Computed values

According to an independent-particle absorption spectrum (r²SCAN+rVV10, shifted to HSE06's gap), ordered In$_{0.5}$Al$_{0.5}$N (Pmc2$_1$) has a photovoltaic efficiency limit for an absorber thickness of 30 nm of 2.26 %, a theoretical absorption onset offset E$_{onset}$ − E$_g$ of 0.07 eV, a 589 nm birefringence of 0.050 and an index of refraction n for 589 nm light of 2.37.
According to DFT-r2SCAN, Sc$_2$TaC$_2$ (C2/c) has a volume per atom of 14.6 A^3/atom.